Relaxed structures from a DFT study of a regular Al-O bond near the interface of amorphous Al2O3 on monolayer WSe2

They can include metastable forms and reference structures, such as a clean host or a free molecule. Learned potentials proposed many of the starting structures, and made any amorphous part.

A reaction's end (Al64H10O100Se32W16), relaxed in r2SCAN+rVV10:
222
Lattice="13.1978 0 0 0 11.4296 0 0 0 19.3007" pbc="T T T"
Se 4.398 1.435 1.43
Se 7.711 1.441 1.417
Se 2.745 4.278 1.441
Se 6.045 4.29 1.419
Se 1.105 7.142 1.44
Se 4.407 7.125 1.406
Se 7.716 7.131 1.409
Se 11.012 7.142 1.432
Se 2.747 10.011 1.417
Se 6.052 10.004 1.393
Se 9.362 10.005 1.412
Se 12.663 10.021 1.426
Se 1.126 1.417 1.484
Se 10.999 1.409 1.496
Se 9.351 4.296 1.469
Se 12.651 4.287 1.479
W 2.771 0.474 3.115
W 6.054 0.481 3.076
W 9.339 0.472 3.106
W 12.661 0.469 3.135
W 1.114 3.33 3.136
W 4.404 3.338 3.103
W 10.994 3.33 3.133
W 7.693 3.353 3.091
W 2.771 6.184 3.095
W 6.059 6.193 3.086
W 9.358 6.2 3.107
W 12.648 6.195 3.117
W 4.403 9.036 3.057
W 7.699 9.04 3.063
W 11.022 9.041 3.081
W 1.108 9.058 3.092
Se 7.686 1.472 4.734
Se 1.12 7.148 4.745
Se 4.419 7.148 4.748
Se 2.776 9.984 4.749
Se 6.032 9.988 4.711
Se 9.362 9.967 4.714
Se 1.119 1.419 4.798
Se 4.424 1.43 4.77
Se 10.984 1.417 4.796
Se 2.767 4.291 4.788
Se 6.051 4.301 4.768
Se 9.337 4.292 4.78
Se 12.65 4.288 4.799
Se 7.697 7.155 4.757
Se 11.003 7.154 4.779
Se 12.655 9.985 4.775
H 8.005 10.829 6.439
H 7.445 11.295 6.631
H 1.312 7.43 7.064
H 1.705 10.772 7.082
H 9.426 6.113 7.503
O 12.247 0.423 7.736
H 7.312 8.307 7.836
O 6.838 9.157 7.877
O 9.631 10.115 7.864
O 1.407 10.308 7.872
O 1.296 2.097 7.976
O 9.339 5.289 7.987
O 1.218 7.412 8.033
Al 10.542 0.247 8.191
O 6.746 5.966 8.177
O 4.105 7.323 8.178
O 9.016 0.986 8.315
O 6.515 0.315 8.449
O 11.535 3.067 8.386
O 6.954 3.225 8.368
O 11.91 5.841 8.397
O 12.042 8.806 8.394
Al 7.929 10.716 8.427
O 4.171 1.75 8.466
Al 12.865 2.019 8.499
O 4.281 4.546 8.589
Al 5.204 8.744 8.574
Al 12.923 10.393 8.621
O 4.124 10.122 8.685
Al 5.263 3.109 8.766
Al 12.762 7.219 8.771
Al 10.794 4.574 8.876
Al 7.822 4.803 8.856
Al 5.247 6.12 8.953
Al 4.936 0.239 9.08
Al 2.496 1.837 9.135
Al 2.611 7.142 9.097
Al 10.485 9.27 9.134
Al 8.133 2.171 9.176
Al 2.351 10.094 9.439
O 9.193 3.55 9.584
O 11.269 10.862 9.728
O 2.187 5.661 9.921
O 5.818 7.821 9.902
O 9.636 8.032 9.935
O 2.593 0.302 10.076
O 0.62 9.93 10.084
Al 3.482 4.43 10.249
O 8.24 10.316 10.174
O 13.038 1.575 10.279
O 2.764 8.478 10.28
O 2.361 3.004 10.495
O 0.008 7.262 10.52
O 5.175 3.192 10.593
O 7.62 1.591 10.731
O 7.468 4.859 10.71
O 10.516 5.338 10.713
O 4.786 5.727 10.712
O 4.976 0.442 10.819
Al 11.843 0.556 11.206
Al 0.887 5.813 11.177
Al 8.399 8.795 11.182
Al 9.1 4.266 11.293
O 13.14 4.29 11.312
Al 10.564 7.087 11.335
Al 13.059 9.045 11.43
Al 8.431 0.116 11.512
Al 6.016 1.644 11.62
Al 0.786 2.627 11.553
Al 5.902 4.571 11.645
Al 5.627 7.489 11.58
Al 3.391 0.422 11.733
O 10.121 0.749 11.714
O 11.329 8.698 11.738
O 8.959 7.295 12.049
Al 2.85 8.449 12.077
O 6.771 8.762 12.09
O 10.315 3.3 12.205
Al 11.597 4.559 12.21
O 12.51 10.662 12.311
O 1.906 6.081 12.539
O 3.463 10.164 12.465
O 6.935 0.256 12.629
O 1.745 0.838 12.606
O 1.17 8.699 12.617
O 8.947 9.924 12.555
O 12.434 1.679 12.7
O 6.478 3.125 12.718
O 6.321 6.18 12.709
O 11.564 6.318 12.697
O 4.264 7.614 12.716
O 4.184 1.717 12.865
O 1.674 3.304 13.113
O 4.383 4.6 13.089
Al 10.714 9.85 13.118
O 8.625 4.938 13.177
Al 7.982 6.577 13.229
Al 10.467 1.756 13.274
Al 0.193 0.342 13.539
Al 7.246 9.498 13.668
O 8.608 2.038 13.838
Al 2.518 4.96 13.759
O 12.097 4.128 13.863
Al 4.891 6.29 13.882
Al 2.618 1.8 13.951
Al 5.073 3.05 13.979
Al 7.837 3.612 13.974
O 10.692 11.353 14.112
Al 7.387 0.839 14.21
Al 3.823 10.207 14.192
Al 11.699 6.918 14.33
Al 0.363 3.406 14.417
O 7.76 7.869 14.418
O 10.867 8.539 14.421
Al 1.053 8.822 14.354
O 5.456 9.798 14.688
O 0.373 10.399 14.779
O 3.209 0.292 14.924
O 0.828 1.718 14.91
O 6.427 4.169 14.923
O 3.448 6.034 14.897
O 2.752 8.939 14.916
O 7.807 10.71 14.866
O 6.022 1.656 14.994
O 10.861 2.17 15.031
O 3.538 3.042 15.014
O 0.096 7.492 15.015
O 1.288 4.77 15.079
Al 11.087 3.914 15.351
O 10.975 5.797 15.501
O 5.724 6.792 15.543
Al 10.528 0.505 15.794
O 9.266 4.04 15.927
Al 7.444 7.491 16.163
Al 10.452 8.803 16.165
O 12.678 3.478 16.273
Al 4.263 6.278 16.416
O 8.843 1.056 16.472
Al 5.652 10.002 16.466
O 12.134 0.39 16.608
Al 6.496 4.568 16.626
O 9.295 7.566 16.572
O 9.818 10.333 16.6
Al 0.078 10.435 16.61
Al 8.125 10.765 16.617
Al 3.099 0.367 16.696
Al 0.181 1.723 16.704
Al 9.543 5.797 16.703
Al 2.905 8.813 16.733
Al 5.963 1.621 16.767
Al 3.494 3.329 16.771
Al 0.763 4.677 16.75
Al 0.066 7.667 16.839
O 12.033 8.93 16.946
O 7.064 9.069 16.9
Al 8.84 2.689 17.039
O 7.662 5.832 16.959
O 3.954 10.233 17.031
O 1.396 0.359 17.138
O 4.717 4.642 17.062
O 1.222 9.03 17.087
O 6.48 0.008 17.151
O 4.21 1.722 17.216
O 7.034 2.967 17.31
O 1.888 3.471 17.391
O 3.588 7.439 17.432
O 0.235 6.117 17.529
H 11.371 5.663 18.137
O 10.139 2.778 18.202
O 10.448 5.372 18.157
H 11.671 2.276 18.33
H 10.345 3.742 18.346
O 12.673 2.094 18.419
H 13.043 2.862 18.882

A reaction's end (Al64H10O100Se32W16), relaxed in r2SCAN+rVV10:
222
Lattice="13.1978 0 0 0 11.4296 0 0 0 19.3007" pbc="T T T"
Se 1.158 1.326 1.525
Se 4.444 1.338 1.489
Se 7.746 1.338 1.481
Se 11.023 1.317 1.546
Se 2.788 4.183 1.492
Se 6.088 4.191 1.484
Se 9.381 4.2 1.532
Se 12.683 4.199 1.534
Se 1.141 7.047 1.494
Se 4.451 7.031 1.464
Se 7.753 7.04 1.481
Se 11.04 7.049 1.496
Se 2.789 9.914 1.47
Se 6.097 9.911 1.461
Se 9.388 9.912 1.476
Se 12.692 9.923 1.478
W 6.098 0.384 3.15
W 2.81 6.089 3.148
W 6.096 6.095 3.149
W 4.447 8.944 3.115
W 1.143 8.965 3.143
W 7.738 8.953 3.141
W 11.047 8.953 3.139
W 2.805 0.381 3.162
W 9.366 0.372 3.176
W 12.696 0.375 3.178
W 1.152 3.237 3.182
W 4.441 3.242 3.16
W 7.731 3.24 3.157
W 11.028 3.237 3.187
W 9.393 6.103 3.173
W 12.683 6.105 3.172
Se 1.153 1.325 4.84
Se 4.454 1.333 4.826
Se 7.724 1.344 4.833
Se 11.024 1.32 4.84
Se 2.802 4.196 4.839
Se 6.088 4.197 4.828
Se 9.372 4.188 4.842
Se 12.69 4.194 4.846
Se 1.159 7.055 4.793
Se 4.455 7.054 4.805
Se 7.733 7.058 4.825
Se 11.038 7.066 4.839
Se 2.813 9.893 4.799
Se 6.078 9.903 4.792
Se 9.386 9.883 4.801
Se 12.687 9.896 4.824
H 7.802 10.93 6.482
H 1.296 7.392 7.048
H 1.75 10.651 7.013
H 9.349 6.255 7.486
O 12.302 0.48 7.741
H 7.178 8.179 7.872
O 6.748 9.058 7.854
O 9.669 10.149 7.872
O 1.444 10.351 7.878
O 1.327 2.239 7.996
O 9.311 5.43 7.976
O 1.196 7.458 8.018
Al 10.578 0.205 8.107
O 9.438 1.429 8.121
Al 7.856 10.576 8.079
H 10.683 2.607 8.191
O 6.719 6.003 8.191
O 4.059 7.357 8.176
O 11.506 3.159 8.319
O 6.951 3.274 8.303
O 4.233 1.791 8.435
O 11.954 5.851 8.428
O 12.031 8.85 8.429
O 6.75 0.506 8.514
Al 12.916 2.038 8.494
O 4.247 4.595 8.59
Al 5.132 8.761 8.59
Al 12.95 10.415 8.621
Al 5.271 3.192 8.739
O 4.208 10.239 8.678
Al 7.812 4.825 8.839
Al 12.76 7.269 8.777
Al 10.712 4.752 8.923
Al 5.094 0.329 9.048
Al 8.083 2.073 8.99
Al 5.217 6.162 8.96
Al 2.556 1.905 9.119
Al 2.57 7.2 9.103
Al 10.47 9.333 9.21
Al 2.391 10.188 9.433
O 9.188 3.626 9.501
O 11.301 10.914 9.709
O 2.172 5.718 9.928
O 5.77 7.844 9.905
O 9.627 8.024 9.903
O 2.603 0.386 10.073
O 0.653 9.996 10.084
O 8.275 10.324 10.052
O 2.8 8.565 10.25
O 13.006 1.655 10.253
Al 3.464 4.492 10.257
O 2.382 3.051 10.5
O 0.039 7.317 10.515
O 5.223 3.227 10.562
O 7.73 1.674 10.67
O 7.463 4.884 10.698
O 10.492 5.378 10.704
O 4.772 5.753 10.715
O 5.025 0.53 10.785
Al 8.372 8.829 11.123
Al 11.849 0.59 11.189
Al 9.075 4.238 11.247
Al 0.875 5.847 11.188
O 13.124 4.32 11.291
Al 10.535 7.127 11.328
Al 8.457 0.132 11.411
Al 13.075 9.086 11.411
Al 6.121 1.718 11.545
Al 0.792 2.658 11.563
Al 5.904 4.606 11.64
Al 5.619 7.526 11.584
Al 3.429 0.511 11.713
O 10.136 0.762 11.692
O 11.325 8.742 11.676
O 8.932 7.34 12.025
Al 2.881 8.559 12.052
O 6.754 8.817 12.056
O 10.317 3.317 12.162
Al 11.585 4.586 12.203
O 12.512 10.69 12.294
O 3.495 10.245 12.443
O 6.975 0.324 12.548
O 8.946 9.953 12.492
O 1.736 0.886 12.581
O 1.879 6.074 12.555
O 1.196 8.742 12.592
O 12.438 1.708 12.675
O 6.494 3.159 12.701
O 6.316 6.221 12.698
O 11.552 6.353 12.673
O 4.246 7.657 12.7
O 4.154 1.772 12.863
O 1.658 3.338 13.115
O 4.389 4.631 13.076
Al 10.707 9.887 13.08
O 8.634 4.967 13.167
Al 7.983 6.598 13.211
Al 10.458 1.775 13.253
Al 0.196 0.374 13.525
Al 7.261 9.521 13.636
O 8.618 2.077 13.821
Al 2.511 4.974 13.772
Al 2.606 1.838 13.943
O 12.088 4.16 13.852
Al 4.877 6.323 13.869
Al 5.072 3.072 13.953
Al 7.858 3.652 13.994
Al 7.391 0.875 14.149
O 10.686 11.381 14.086
Al 3.829 10.263 14.181
Al 11.696 6.941 14.313
Al 1.062 8.846 14.335
Al 0.351 3.436 14.423
O 7.759 7.901 14.389
O 10.864 8.565 14.379
O 5.459 9.841 14.664
O 0.376 10.424 14.755
O 7.812 10.75 14.812
O 3.2 0.335 14.915
O 0.818 1.744 14.9
O 6.423 4.195 14.911
O 3.442 6.062 14.89
O 2.761 8.982 14.89
O 6.024 1.678 14.956
O 10.868 2.195 15.005
O 3.533 3.088 15.001
O 0.095 7.516 14.987
O 1.279 4.792 15.09
Al 11.08 3.936 15.344
O 10.967 5.821 15.486
O 5.718 6.832 15.518
Al 10.527 0.531 15.771
O 9.249 4.056 15.899
Al 7.439 7.52 16.134
Al 10.449 8.828 16.128
O 12.668 3.499 16.271
O 8.847 1.082 16.449
Al 4.265 6.312 16.405
Al 5.65 10.031 16.444
O 9.291 7.592 16.536
O 12.131 0.412 16.586
Al 6.491 4.59 16.616
O 9.813 10.356 16.557
Al 0.076 10.459 16.585
Al 8.122 10.796 16.572
Al 3.096 0.4 16.688
Al 5.962 1.646 16.732
Al 0.177 1.744 16.703
Al 9.531 5.824 16.684
Al 2.907 8.847 16.711
Al 3.491 3.362 16.762
Al 0.754 4.696 16.76
Al 0.064 7.689 16.815
O 7.653 5.861 16.93
O 12.029 8.953 16.91
O 7.069 9.103 16.861
Al 8.837 2.708 17.031
O 3.953 10.267 17.01
O 6.481 0.036 17.115
O 1.393 0.38 17.124
O 4.716 4.676 17.053
O 1.221 9.052 17.053
O 4.213 1.754 17.194
O 7.031 2.987 17.29
O 1.884 3.488 17.387
O 3.598 7.48 17.417
O 0.229 6.147 17.518
O 10.407 5.386 18.146
O 10.138 2.789 18.19
H 11.322 5.698 18.17
H 11.679 2.278 18.348
O 12.677 2.091 18.424
H 10.332 3.752 18.351
H 13.055 2.831 18.925

A reaction's end (Al64H10O100Se32W16), relaxed in r2SCAN+rVV10:
222
Lattice="13.1978 0 0 0 11.4296 0 0 0 19.3007" pbc="T T T"
Se 3.653 0.922 1.52
Se 6.968 0.93 1.503
Se 10.278 0.935 1.542
Se 1.998 3.778 1.531
Se 5.299 3.777 1.506
Se 8.614 3.796 1.526
Se 0.346 6.641 1.536
Se 3.649 6.624 1.496
Se 6.959 6.64 1.491
Se 10.263 6.672 1.549
Se 2.007 9.495 1.518
Se 5.308 9.503 1.491
Se 8.623 9.507 1.506
Se 11.912 9.508 1.529
Se 0.386 0.898 1.576
Se 11.905 3.81 1.589
W 0.372 2.829 3.22
W 3.657 2.829 3.19
W 6.952 2.833 3.171
W 10.251 2.839 3.214
W 2.01 5.685 3.188
W 5.308 5.689 3.167
W 8.601 5.71 3.181
W 11.902 5.711 3.224
W 0.359 8.543 3.193
W 3.669 8.528 3.159
W 6.956 8.548 3.155
W 10.261 8.565 3.201
W 2.034 11.389 3.21
W 5.316 11.405 3.173
W 8.608 11.406 3.181
W 11.922 11.396 3.213
Se 6.958 0.933 4.845
Se 5.311 3.788 4.845
Se 8.57 3.809 4.836
Se 3.667 6.633 4.839
Se 6.945 6.657 4.836
Se 2.036 9.46 4.841
Se 5.309 9.491 4.827
Se 8.586 9.5 4.833
Se 0.385 0.919 4.869
Se 3.683 0.926 4.864
Se 10.257 0.915 4.862
Se 2.022 3.789 4.875
Se 11.91 3.793 4.881
Se 0.369 6.641 4.868
Se 10.239 6.665 4.871
Se 11.916 9.498 4.874
H 9.764 2.869 6.765
H 10.415 2.995 7.112
H 1.562 8.036 7.107
H 1.785 11.276 7.221
H 9.633 6.243 7.475
O 12.377 0.617 7.718
H 7.513 8.446 7.724
O 7.04 9.296 7.785
O 9.778 10.217 7.775
O 1.557 10.568 7.84
O 1.497 2.135 7.919
O 9.555 5.436 7.989
O 1.453 7.664 7.994
Al 10.681 0.341 8.1
O 4.322 7.471 8.119
O 6.963 6.091 8.152
O 6.676 0.38 8.313
O 9.158 1.054 8.333
O 7.163 3.35 8.343
O 12.099 6.08 8.346
O 12.248 8.987 8.323
O 4.373 1.898 8.421
Al 8.096 10.825 8.4
Al 13.072 2.166 8.49
O 11.864 3.341 8.463
O 4.486 4.698 8.542
Al 5.405 8.904 8.505
O 4.291 10.261 8.627
Al 13.083 10.587 8.626
Al 5.466 3.257 8.724
Al 12.992 7.425 8.723
Al 8.037 4.929 8.832
Al 11.036 4.803 8.889
Al 5.459 6.271 8.905
Al 5.128 0.37 9.009
Al 2.836 7.307 9.05
Al 10.668 9.386 9.042
Al 2.704 1.973 9.095
Al 8.348 2.312 9.162
Al 2.527 10.25 9.393
O 9.408 3.676 9.566
O 11.431 10.979 9.671
O 2.38 5.821 9.846
O 6.02 7.986 9.846
O 9.859 8.17 9.908
O 2.789 0.447 10.046
O 0.806 10.059 10.051
O 8.412 10.429 10.138
O 0.049 1.678 10.249
Al 3.679 4.585 10.195
O 2.973 8.635 10.24
O 2.545 3.161 10.431
O 0.21 7.41 10.482
O 5.36 3.343 10.551
O 7.795 1.704 10.686
O 7.675 4.987 10.681
O 10.728 5.483 10.683
O 4.991 5.883 10.664
O 5.18 0.576 10.753
Al 1.089 5.95 11.122
Al 8.603 8.92 11.148
Al 12.029 0.685 11.173
O 0.146 4.425 11.276
Al 9.309 4.402 11.266
Al 10.78 7.229 11.311
Al 0.065 9.179 11.409
Al 8.621 0.237 11.471
Al 0.987 2.758 11.517
Al 5.828 7.622 11.523
Al 6.203 1.769 11.586
Al 6.098 4.707 11.607
Al 3.601 0.553 11.69
O 10.311 0.886 11.675
O 11.542 8.824 11.742
O 9.165 7.419 12.008
Al 3.067 8.608 12.032
O 6.976 8.882 12.058
O 10.522 3.438 12.178
Al 11.81 4.688 12.189
O 12.716 10.801 12.27
O 3.682 10.307 12.432
O 2.119 6.19 12.478
O 9.151 10.052 12.514
O 7.13 0.381 12.596
O 1.955 0.967 12.569
O 1.387 8.832 12.581
O 12.634 1.814 12.663
O 6.681 3.254 12.674
O 6.523 6.314 12.663
O 11.766 6.444 12.674
O 4.467 7.752 12.666
O 4.4 1.843 12.817
O 4.593 4.732 13.048
O 1.883 3.428 13.073
O 8.828 5.068 13.145
Al 10.908 9.97 13.1
Al 10.667 1.887 13.242
Al 8.182 6.708 13.19
Al 0.399 0.476 13.499
Al 7.446 9.622 13.635
Al 2.726 5.088 13.714
O 8.813 2.164 13.797
O 12.306 4.256 13.838
Al 5.093 6.433 13.835
Al 2.827 1.927 13.913
Al 5.286 3.181 13.943
Al 8.038 3.735 13.927
O 10.893 0.05 14.078
Al 7.595 0.963 14.175
Al 4.036 10.344 14.16
Al 11.9 7.046 14.306
Al 1.266 8.952 14.319
Al 0.574 3.531 14.383
O 7.978 7.997 14.383
O 11.062 8.663 14.404
O 5.666 9.925 14.655
O 0.58 10.529 14.738
O 8.02 10.834 14.826
O 3.421 0.428 14.892
O 1.034 1.843 14.872
O 6.637 4.288 14.886
O 3.653 6.169 14.853
O 2.966 9.073 14.876
O 6.23 1.78 14.959
O 11.069 2.296 14.998
O 3.752 3.168 14.973
O 1.5 4.895 15.036
O 0.302 7.623 14.973
Al 11.299 4.038 15.33
O 11.186 5.922 15.483
O 5.935 6.923 15.488
Al 10.734 0.632 15.762
O 9.486 4.155 15.919
Al 7.655 7.613 16.125
Al 10.658 8.925 16.148
O 12.894 3.604 16.241
O 9.046 1.182 16.431
Al 4.479 6.41 16.369
Al 5.858 10.122 16.436
O 12.341 0.517 16.573
Al 6.709 4.684 16.589
O 9.506 7.684 16.557
O 10.025 10.459 16.575
Al 0.289 10.565 16.569
Al 8.331 10.887 16.578
Al 3.308 0.5 16.666
Al 6.175 1.742 16.734
Al 0.385 1.852 16.674
Al 3.713 3.458 16.731
Al 0.982 4.804 16.71
Al 9.749 5.911 16.682
Al 3.12 8.943 16.693
Al 0.281 7.794 16.796
O 7.866 5.954 16.914
O 12.246 9.056 16.914
O 7.273 9.191 16.861
Al 9.053 2.806 17.028
O 4.932 4.774 17.017
O 1.435 9.158 17.036
O 4.16 10.367 16.996
O 6.688 0.128 17.114
O 1.603 0.49 17.104
O 4.424 1.852 17.187
O 7.242 3.088 17.283
O 2.109 3.601 17.347
O 3.828 7.581 17.391
O 0.473 6.249 17.485
O 10.615 5.446 18.145
O 10.33 2.86 18.22
H 11.526 5.766 18.197
H 11.881 2.409 18.344
O 12.885 2.225 18.393
H 10.518 3.824 18.383
H 0.092 2.941 18.902

A reaction's end (Al64H10O100Se32W16), relaxed in r2SCAN+rVV10:
222
Lattice="13.1978 0 0 0 11.4296 0 0 0 19.3007" pbc="T T T"
Se 6.716 0.881 1.435
Se 5.046 3.728 1.445
Se 3.391 6.567 1.447
Se 6.714 6.57 1.439
Se 5.053 9.434 1.421
Se 8.377 9.447 1.441
Se 0.123 0.841 1.531
Se 3.387 0.871 1.451
Se 10.032 0.881 1.484
Se 1.743 3.727 1.498
Se 8.384 3.742 1.466
Se 0.091 6.578 1.496
Se 10.015 6.596 1.502
Se 1.751 9.434 1.469
Se 11.666 9.449 1.473
Se 11.671 3.752 1.554
W 3.411 2.771 3.135
W 6.711 2.796 3.102
W 1.758 5.634 3.149
W 5.055 5.633 3.112
W 8.353 5.64 3.142
W 0.105 8.483 3.146
W 3.42 8.471 3.107
W 6.704 8.486 3.087
W 10.018 8.5 3.136
W 5.049 11.342 3.089
W 8.359 11.352 3.116
W 0.12 2.769 3.187
W 10.008 2.785 3.159
W 11.656 5.648 3.19
W 1.78 11.332 3.154
W 11.668 11.334 3.163
Se 6.674 0.894 4.732
Se 0.135 0.852 4.822
Se 3.435 0.865 4.8
Se 10.01 0.871 4.804
Se 1.78 3.731 4.83
Se 5.067 3.733 4.786
Se 8.34 3.734 4.808
Se 0.12 6.589 4.835
Se 3.422 6.581 4.794
Se 6.692 6.6 4.782
Se 9.986 6.61 4.82
Se 1.783 9.405 4.788
Se 5.067 9.441 4.764
Se 8.342 9.426 4.751
Se 11.661 9.434 4.825
Se 11.653 3.728 4.853
H 8.4 11.123 6.48
H 7.819 0.145 6.646
H 1.601 8.094 7.146
H 1.926 11.164 7.19
H 9.702 6.19 7.41
O 12.497 0.585 7.742
H 7.586 8.518 7.763
O 7.101 9.359 7.838
O 9.9 10.265 7.834
O 1.571 2.172 7.933
O 9.621 5.396 7.945
O 1.673 10.517 7.861
O 1.51 7.623 7.986
O 4.399 7.494 8.135
Al 10.804 0.388 8.184
O 7.042 6.122 8.166
O 9.299 1.138 8.363
O 4.446 1.915 8.445
O 11.841 3.245 8.393
O 7.23 3.379 8.362
O 12.184 6.015 8.377
O 12.334 8.973 8.359
Al 8.201 10.889 8.42
O 6.796 0.498 8.46
Al 13.142 2.168 8.487
Al 5.48 8.92 8.544
O 4.565 4.718 8.561
Al 13.188 10.567 8.639
Al 5.538 3.274 8.749
Al 13.052 7.386 8.736
O 4.396 10.294 8.669
Al 8.108 4.95 8.841
Al 11.079 4.739 8.866
Al 5.538 6.291 8.927
Al 2.902 7.317 9.05
Al 5.212 0.407 9.069
Al 2.773 1.994 9.111
Al 10.764 9.41 9.09
Al 8.398 2.328 9.19
Al 2.627 10.264 9.432
O 9.469 3.703 9.583
O 11.545 10.995 9.719
O 2.451 5.835 9.856
O 6.097 7.991 9.871
O 9.929 8.186 9.919
O 2.871 0.469 10.067
O 0.903 10.079 10.079
Al 3.754 4.606 10.211
O 8.516 10.469 10.16
O 0.125 1.719 10.262
O 3.054 8.639 10.253
O 2.623 3.181 10.448
O 0.279 7.419 10.493
O 5.438 3.36 10.575
O 7.892 1.749 10.744
O 7.744 5.016 10.696
O 10.797 5.495 10.694
O 5.06 5.899 10.686
O 5.253 0.599 10.808
Al 1.167 5.972 11.136
Al 12.122 0.708 11.196
Al 8.687 8.95 11.164
O 0.224 4.449 11.288
Al 9.377 4.425 11.283
Al 10.852 7.244 11.318
Al 0.141 9.196 11.423
Al 8.709 0.268 11.502
Al 1.066 2.788 11.53
Al 5.909 7.646 11.55
Al 6.287 1.794 11.624
Al 6.174 4.729 11.626
Al 3.672 0.577 11.721
O 10.402 0.903 11.7
O 11.614 8.85 11.742
O 9.245 7.448 12.028
Al 3.135 8.602 12.052
O 7.057 8.912 12.069
O 10.596 3.458 12.191
Al 11.879 4.715 12.19
O 12.797 10.819 12.297
O 3.744 10.319 12.447
O 2.21 6.229 12.484
O 9.231 10.078 12.538
O 7.213 0.396 12.628
O 2.034 0.994 12.591
O 1.456 8.847 12.599
O 12.719 1.837 12.681
O 6.756 3.282 12.702
O 6.602 6.338 12.684
O 11.847 6.471 12.681
O 4.551 7.776 12.693
O 4.474 1.873 12.849
O 1.964 3.459 13.085
O 4.669 4.76 13.073
Al 10.992 10.002 13.11
O 8.906 5.094 13.158
Al 8.262 6.735 13.207
Al 10.747 1.914 13.258
Al 0.481 0.502 13.52
Al 7.527 9.656 13.645
Al 2.81 5.122 13.726
O 8.892 2.191 13.815
O 12.381 4.281 13.839
Al 2.906 1.957 13.935
Al 5.177 6.456 13.86
Al 5.363 3.209 13.968
Al 8.122 3.765 13.955
O 10.975 0.076 14.101
Al 7.678 0.989 14.205
Al 4.109 10.364 14.173
Al 11.978 7.077 14.311
Al 1.341 8.983 14.336
Al 0.651 3.566 14.39
O 8.05 8.025 14.398
O 11.144 8.695 14.414
O 5.741 9.952 14.67
O 0.661 10.561 14.76
O 3.497 0.45 14.909
O 1.116 1.878 14.887
O 6.714 4.321 14.907
O 3.732 6.199 14.874
O 3.04 9.095 14.894
O 8.098 10.855 14.851
O 6.31 1.809 14.982
O 11.148 2.325 15.015
O 3.83 3.195 14.999
O 1.576 4.934 15.039
O 0.377 7.653 14.988
Al 11.376 4.07 15.331
O 11.259 5.95 15.481
O 6.015 6.948 15.515
Al 10.812 0.662 15.782
O 9.552 4.187 15.909
Al 7.734 7.643 16.141
O 12.975 3.642 16.239
Al 10.738 8.96 16.159
O 9.117 1.209 16.437
Al 4.555 6.438 16.393
Al 5.936 10.15 16.448
O 12.421 0.554 16.596
Al 6.787 4.72 16.609
O 9.587 7.717 16.566
O 10.105 10.49 16.601
Al 0.368 10.6 16.589
Al 8.409 10.912 16.6
Al 3.386 0.527 16.683
Al 0.466 1.889 16.68
Al 1.063 4.842 16.713
Al 9.83 5.944 16.683
Al 3.197 8.97 16.71
Al 6.251 1.77 16.756
Al 3.794 3.488 16.755
Al 0.357 7.828 16.81
O 7.951 5.985 16.935
O 12.325 9.091 16.929
O 7.349 9.218 16.882
Al 9.123 2.837 17.023
O 5.011 4.804 17.041
O 4.238 10.393 17.014
O 6.766 0.155 17.133
O 1.681 0.525 17.121
O 1.514 9.191 17.054
O 4.5 1.879 17.21
O 7.318 3.119 17.297
O 2.19 3.645 17.361
O 3.902 7.609 17.413
O 0.55 6.282 17.496
O 10.724 5.477 18.129
O 10.402 2.898 18.208
H 11.639 5.787 18.159
H 11.98 2.475 18.347
O 12.981 2.298 18.392
H 10.597 3.863 18.36
H 0.205 3.009 18.897
